Simulation summary

| formula | case | functional | result |
|---|---|---|---|
| [Hf(H2O)8]4+ (solvent: water) | eight-coordinate square antiprism, spin singlet | ωB97M-V/SMD//B3LYP-D4 with no outer waters | intrinsic atomic orbital (IAO) charge of the Hf atom 1.90 e; ⟨q_IAO⟩ of the H₂O ligands 0.26 e; IAO charge on the most positive H 0.459 e |
| HfCl(H2O)7³⁺ (aq) | triangular dodecahedral, 2S+1 = 1 | ωB97M-V/SMD//B3LYP-D4 with no outer waters | intrinsic atomic orbital (IAO) charge of the Hf atom 1.73 e; Cl ligand charge (IAO) -0.46 e; ⟨q_IAO⟩ of the H₂O ligands 0.25 e; IAO charge on the most positive H 0.458 e |
| [Hf(HPO4)(H2O)6]²⁺ in aqueous solution | dodecahedral, singlet, ligand bound by 2 phosphoryl O, protonated at phosphoryl O; ligand, in any protonation state: phosphate | ωB97M-V/SMD//B3LYP-D4 with no outer waters | intrinsic atomic orbital (IAO) charge of the Hf atom 1.80 e; HPO4 ligand group charge from intrinsic atomic orbital analysis -1.21 e; ⟨q_IAO⟩ of the H₂O ligands 0.24 e; IAO charge on the most positive H 0.453 e |
| [Hf(C2H3O2)2(OH)2(H2O)2] in water | pentagonal bipyramidal, singlet, ligand bound by 3 carboxyl O; ligand, in any protonation state: acetate | ωB97M-V/SMD//B3LYP-D4 with no outer waters | intrinsic atomic orbital (IAO) charge of the Hf atom 1.73 e; mean intrinsic atomic orbital charge per acetate ligand -0.54 e; ⟨q_IAO⟩ of the H₂O ligands 0.15 e; average intrinsic atomic orbital (IAO) charge per OH ligand -0.47 e; IAO charge on the most positive H 0.440 e |
| aqueous [HfBr(OH)3(H2O)2] | distorted octahedral, singlet | ωB97M-V/SMD//B3LYP-D4 with no outer waters | intrinsic atomic orbital (IAO) charge of the Hf atom 1.60 e; Br ligand charge (IAO) -0.59 e; average intrinsic atomic orbital (IAO) charge per OH ligand -0.45 e; ⟨q_IAO⟩ of the H₂O ligands 0.18 e; IAO charge on the most positive H 0.442 e |
| [Hf(C2O4)(OH)2(H2O)3] in water | pentagonal bipyramidal, singlet, ligand bound by 2 carboxyl O; ligand, in any protonation state: oxalate | ωB97M-V/SMD//B3LYP-D4 with no outer waters | intrinsic atomic orbital (IAO) charge of the Hf atom 1.74 e; intrinsic atomic orbital charge on the oxalate ligand -1.39 e; ⟨q_IAO⟩ of the H₂O ligands 0.20 e; average intrinsic atomic orbital (IAO) charge per OH ligand -0.47 e; IAO charge on the most positive H 0.445 e |
| aqueous [Hf(H3SiO4)(OH)5]²⁻ | octahedral, singlet, ligand bound by 1 O, protonated at O ×3; ligand, in any protonation state: silicate | ωB97M-V/SMD//B3LYP-D4 with no outer waters | intrinsic atomic orbital (IAO) charge of the Hf atom 1.64 e; H3SiO4 ligand group charge from intrinsic atomic orbital analysis -0.83 e; average intrinsic atomic orbital (IAO) charge per OH ligand -0.56 e; IAO charge on the most positive H 0.415 e |
| aqueous species HfCl6²⁻ | singlet state, octahedral geometry | ωB97M-V/SMD//B3LYP-D4 with no outer waters | intrinsic atomic orbital (IAO) charge of the Hf atom 1.09 e; mean IAO ligand charge ⟨q(Cl)⟩ -0.52 e |
| [HfF2(OH)2(H2O)2] in water | six-coordinate, distorted octahedral, singlet spin state | ωB97M-V/SMD//B3LYP-D4 with no outer waters | intrinsic atomic orbital (IAO) charge of the Hf atom 1.79 e; mean IAO ligand charge ⟨q(F)⟩ -0.61 e; ⟨q_IAO⟩ of the H₂O ligands 0.18 e; average intrinsic atomic orbital (IAO) charge per OH ligand -0.46 e; IAO charge on the most positive H 0.440 e |
| [Hf(H3SiO4)(OH)3(H2O)2] in water | distorted octahedral, singlet, ligand bound by 1 O, protonated at O ×3; ligand, in any protonation state: silicate | ωB97M-V/SMD//B3LYP-D4 with no outer waters | intrinsic atomic orbital (IAO) charge of the Hf atom 1.71 e; H3SiO4 ligand group charge from intrinsic atomic orbital analysis -0.61 e; average intrinsic atomic orbital (IAO) charge per OH ligand -0.47 e; ⟨q_IAO⟩ of the H₂O ligands 0.16 e; IAO charge on the most positive H 0.440 e |
| [Hf(C2O4)2(H2O)4] in water | square antiprismatic, singlet, ligand bound by 4 carboxyl O; ligand, in any protonation state: oxalate | ωB97M-V/SMD//B3LYP-D4 with no outer waters | intrinsic atomic orbital (IAO) charge of the Hf atom 1.79 e; mean intrinsic atomic orbital charge per oxalate ligand -1.33 e; ⟨q_IAO⟩ of the H₂O ligands 0.22 e; IAO charge on the most positive H 0.446 e |